TlCrCl3 (Pnma) by r2SCAN+U+rVV10 => magnitude of the spin contribution to the chromium magnetic moment in the presence of SOC 3.42 μB
Ni2HfSc3 (Pmc21) by r²SCAN => unscreened intraband plasma energy 2.31 eV, minimum unscreened ħω_p over polarizations 2.05 eV, ħω of the lowest plasmon 14.08 eV, solar absorptance αs (opaque) 48 %, light transmittance τv of a 10 nm layer 26 %, width of the hyperbolic region 0.00 eV
Co2Sr2LiN3 (C2/c) by r²SCAN => lithium electric field gradient (Vzz) -0.50 ×10²¹ V/m², electric field gradient asymmetry η at the lithium nucleus 0.01, absolute value of the nuclear quadrupole coupling constant of lithium 0.484 MHz, maximum lithium nuclear quadrupole resonance (NQR) frequency 0.242 MHz, strontium electric field gradient (Vzz) -5.22 ×10²¹ V/m², electric field gradient asymmetry η at the strontium nucleus 0.65
AuCu2Pd5 (I4/mmm) by r²SCAN => color coordinate L* 85, colour parameter a* 0.00, CIELAB b* 4, C* (CIELAB color) 4
Nb5VMo4 (P4/mmm) by r²SCAN => mean Bader charge on niobium atoms 0.45 e, mean Bader charge on vanadium atoms 0.17 e, mean Bader charge on molybdenum atoms -0.60 e
IrCa2Na2O6 (C2/m) by r2SCAN + SOC => magnetic anisotropy constant K 5.27 MJ/m³, magnetocrystalline anisotropy energy 5.1 meV per magnetic atom
GaNi2As (P21/c) by r²SCAN => n(Ni 3d) per atom summed over filled states 8.8, Ni 3d-band center vs. EF (occupied states) -2.39 eV, n(Ga 4s) per atom summed over filled states 1.3, Ga 4s-band center vs. EF (occupied states) -6.78 eV, n(Ga 4p) per atom summed over filled states 2.2, Ga 4p-band center vs. EF (occupied states) -3.99 eV
FeMgF4 (P-1) by r2SCAN+U => net spin moment 0.00 μB/atom